Simulation summary

Crystal	Symmetry	Functional	Remark	Result
ordered Mg₀.₅Cd₀.₅S	Pna2₁	DFT (r2SCAN)	-	volume 24.0 Å³ per atom
Zr14OsSb	R-3m	DFT (r2SCAN)	the magnetic order is undecided	net magnetic moment 0.00 μB per atom
MoTeSe	P6₃mc	DFT (r2SCAN)	-	mean electron effective mass 0.48 electron masses
CaZn2P2	P-3m1	r²SCAN, averaged at 300 K	-	mean hole mass 0.38 mₑ
KGa₃	I4̄m2	DD-RSH-CAM with spin-orbit coupling	-	calculated excess of the least direct gap over the band gap by DD-RSH-CAM 0.12 eV
YTe₇	Pm3̄m	DFT (r2SCAN)	-	width of the hyperbolic range of photon energy 0.00 eV; least plasma energy over polarisations 8.63 eV
SrCaO2	P63/mmc	DFT (r2SCAN)	-	density 4.34 g/cm³; energy above competing phases 58 meV/atom; cohesive energy 5.42 eV/atom
Cs₂Mo₃O₉(TeO₃)	P6₃	DFT (r2SCAN)	-	least principal strain coefficient in a field along the polar axis -4.7 pC/N; largest coupling of a shear thickness vibration 14.6 %; largest transverse coefficient e31,f of a clamped film 0.57 C/m²; largest harvesting figure e31,f²/ε 3.3 GPa